Calculated properties

With PBEsol, we obtain for AlSiO3 (space group P-31m, #162) a cell volume per atom of 10.8 A^3/atom.